At the scalar-relativistic PBE0 level, an isolated P⁰–V⁰ atom pair (unrestricted formalism, lowest electronic state obtained) (remark: unlike r2SCAN's) shows a net number of unpaired spins at a separation of 0.8 Å of 4, a net number of unpaired spins at a separation of 1.1 Å of 2 and a net number of unpaired spins at a separation of 1.4 Å of 2.